| compound | system | functional | shortest adsorbate-surface O(ads)···Si(surf) contact (non-bonded) [Å] | maximum adsorption-induced Co–C bond length change [Å] | maximum change in C–C bond length upon adsorption [Å] |
|---|---|---|---|---|---|
| CoCp(CO)2 adsorbed on α-cristobalite SiO2(101) with 4.9 F per nm² | coverage 0.61 per nm², intact | r2SCAN+rVV10 | 3.36 | 0.032 | 0.017 |